Calculated properties

| Crystal | Case | Method | Remark | Result |
|---|---|---|---|---|
| low-density non-crystalline InGaZnO₄ (mass density 4.75 g/cm³) | O vacancy (charge +1) | r2SCAN | not checked against measurements; a learned potential made the glass; such forms are almost never the stable ones; some sites may ionize in a larger cell | σ of the entire EPR pattern (In, Ga and H hfs), avg. of 33 sites 282.6 mT; rms width of the whole ESR spectrum from In, Ga and H hyperfine splittings (smallest of 33 sites) 53.8 mT; maximum standard deviation of the full EPR spectrum due to In, Ga and H hyperfine coupling among 33 sites 712.4 mT; site-to-site scatter (1σ, 33 sites) in the standard deviation of the entire EPR pattern arising from In, Ga and H hyperfine interactions 173.0 mT |
| In-Ga-Zn oxide (amorphous, 3:1:2 metal atomic ratio) | O vacancy holding one H (charge 0; with one electron trapped on metals) | HSE06 on r2SCAN geometries | not checked against measurements; a learned potential made the glass; such forms are almost never the stable ones; most sites may ionize in a larger cell | σ of the entire EPR pattern (In, Ga and H hfs), avg. of 7 sites 400.5 mT; rms width of the whole ESR spectrum from In, Ga and H hyperfine splittings (smallest of 7 sites) 66.9 mT; maximum standard deviation of the full EPR spectrum due to In, Ga and H hyperfine coupling among 7 sites 754.4 mT; site-to-site scatter (1σ, 7 sites) in the standard deviation of the entire EPR pattern arising from In, Ga and H hyperfine interactions 327.9 mT |
| amorphous indium-gallium oxide (1:1 In:Ga) | O vacancy with one H 3.2 Å away (charge 0; as H on metal; the missing O was bonded to 1 In and 2 Ga; the metals nearest to the vacant site are In at 1.6 Å, Ga at 2.0 Å, Ga at 2.7 Å, Ga at 3.5 Å and In at 3.7 Å) | r2SCAN | not checked against measurements; a learned potential made the glass; this form is never the stable one in HSE06 | root-mean-square width of the entire electron spin resonance spectrum arising from indium, gallium and hydrogen hyperfine interactions 500.7 mT; rms EPR linewidth ΔB_rms (whole pattern, In, Ga and H hyperfine structure, top-contributing nucleus left out) 10.4 mT; spin PR (fraction of the ~180-atom supercell) 0.029 |